First-principles data

When La substituting for Ca in CaLi2 (space group I41/amd) (1 in 8) is calculated with PBEsol, the average DOS within approximately ±0.4 eV of the Fermi level is 0.818 states/eV per atom.

We ran rVV10 on a neutral interstitial hydrogen atom (H_i) in tetragonal As3SeZr2 (space group #99) (24-atom cell) and found that its average DOS within approximately ±0.4 eV of the Fermi level is 0.248 states/eV per atom.

We ran PBEsol on a neutral H interstitial in IrCu (space group P-6m2) (36-atom cell) and found that its average DOS within approximately ±0.4 eV of the Fermi level is 1.049 states/eV per atom.

When monoclinic B4Ta3V3 (space group #10) is calculated with r2SCAN, the average DOS within approximately ±0.4 eV of the Fermi level is 0.338 states/eV per atom.

We ran r2SCAN on Au substituting for Pt (next to 4 Fe, 4 Ni and 4 Pt) in Fe2Pt3PdNi2 (space group Cmmm) (8.33% Au) and found that its average DOS within approximately ±0.4 eV of the Fermi level is 0.636 states/eV per atom, its near-EF spin polarization is -58.77 %, its net spin magnetization integrated over the cell is 40.68 μB and its largest atomic spin magnetic moment is 3.501 μB.

We ran LDA on BaCuO3 (space group P63/mmc) and found that its average DOS within approximately ±0.4 eV of the Fermi level is 0.770 states/eV per atom and its largest atomic spin magnetic moment is 0.000 μB.

When a substitutional molybdenum dopant (Mo_Fe) in bcc Fe (space group #229) (1 in 32) is calculated with LDA (remark: doubtful), the average DOS within approximately ±0.4 eV of the Fermi level is 0.927 states/eV per atom.

When a neutral vacancy on the aluminum sublattice (V_Al) in trigonal Al6OZr10 (space group #162) (34-atom cell) is calculated with PBEsol, the average DOS within approximately ±0.4 eV of the Fermi level is 0.875 states/eV per atom.

We ran PBEsol on a neutral vacancy on the nitrogen sublattice (V_N) (next to 6 Nb) in trigonal N2NbTa (space group #164) (32-atom cell) and found that its average DOS within approximately ±0.4 eV of the Fermi level is 0.335 states/eV per atom.

We ran SCAN on copper-site silver (Ag_Cu) in θ-Al2Cu (space group #140) (1 in 8) and found that its average DOS within approximately ±0.4 eV of the Fermi level is 0.333 states/eV per atom.

When rhombohedral CGeSn2 (space group #160) is calculated with PBEsol, the average DOS within approximately ±0.4 eV of the Fermi level is 0.205 states/eV per atom.

When a neutral germanium-on-silicon antisite (Ge_Si) (site 2 of 4) in monoclinic C3Ge2Si4Sn (space group #8) (30-atom cell) is calculated with WC, the average DOS within approximately ±0.4 eV of the Fermi level is 0.125 states/eV per atom.

We ran r2SCAN on rhombohedral C5Ti8 (space group #166) and found that its average DOS within approximately ±0.4 eV of the Fermi level is 0.467 states/eV per atom.

When tetragonal Al11Ti3W2 (space group #99) is calculated with rSCAN, the average DOS within approximately ±0.4 eV of the Fermi level is 0.362 states/eV per atom.

When tungsten-site aluminum (Al_W) in hexagonal Se2TaTe2W (space group #187) (1 in 4) is calculated with rev-vdW-DF2, the average DOS within approximately ±0.4 eV of the Fermi level is 0.593 states/eV per atom.

We ran PBEsol on titanium-site scandium (Sc_Ti) (14-fold site) in trigonal Cu2Ru4Ta3Ti3 (space group #164) (16.7% Sc) and found that its average DOS within approximately ±0.4 eV of the Fermi level is 0.577 states/eV per atom.

When carbon-site oxygen (O_C) (next to 3 Nb and 2 Ta) in hexagonal C2NbTa (space group #187) (12.5% O) is calculated with PBE, the average DOS within approximately ±0.4 eV of the Fermi level is 0.471 states/eV per atom.

We ran PBEsol on a neutral interstitial lithium atom (Li_i) in orthorhombic Ge7Pb (space group #25) (32-atom cell) and found that its average DOS within approximately ±0.4 eV of the Fermi level is 0.151 states/eV per atom.

We ran PBE on a neutral vacancy on the silicon sublattice (V_Si) (site 1 of 2) in orthorhombic GdScSi2 (space group #38) (28-atom cell) and found that its average DOS within approximately ±0.4 eV of the Fermi level is 0.709 states/eV per atom, its near-EF spin polarization is -11.63 %, its net spin magnetization integrated over the cell is 51.74 μB and its largest atomic spin magnetic moment is 7.042 μB.

We ran RPBE on a neutral molybdenum-on-tungsten antisite (Mo_W) in hexagonal Mo3N4W (space group #187) (32-atom cell) and found that its average DOS within approximately ±0.4 eV of the Fermi level is 0.431 states/eV per atom.

We ran LDA on La6GaAs (space group P4/mmm) and found that its average DOS within approximately ±0.4 eV of the Fermi level is 1.080 states/eV per atom.

We ran PBEsol on L11 PdPt (space group #166) (remark: doubtful) and found that its average DOS within approximately ±0.4 eV of the Fermi level is 1.552 states/eV per atom.

We ran PBE on a neutral titanium-on-molybdenum antisite (Ti_Mo) in monoclinic Mo2NbTi (space group #12) (32-atom cell) and found that its average DOS within approximately ±0.4 eV of the Fermi level is 1.076 states/eV per atom.

When hexagonal C2SiTa (space group #186) is calculated with LDA, the average DOS within approximately ±0.4 eV of the Fermi level is 0.334 states/eV per atom.